Calculated properties

Compound	System	Functional	Remark	Distance from Fe to C (the 3 nearest C among the neighbors of Fe and of its starting site) [Å]	Stretching force constant between Fe and C (the 3 nearest C among the neighbors of Fe and of its starting site) [eV/Å²]	Distance from Fe to Si (the 3 nearest Si among the neighbors of Fe and of its starting site) [Å]	Stretching force constant between Fe and Si (the 3 nearest Si among the neighbors of Fe and of its starting site) [eV/Å²]	Distance from Fe to Si (the 4th nearest Si among the neighbors of Fe and of its starting site) [Å]	Stretching force constant between Fe and Si (the 4th nearest Si among the neighbors of Fe and of its starting site) [eV/Å²]
beta-SiC	Fe-on-C substitution, charge state +3, 3 unpaired electrons, off-site Fe resembling a vacancy-interstitial pair	HSE06	from a small supercell, whose images affect the defect strongly	2.05	7.0	2.22	11.1	3.51	-0.5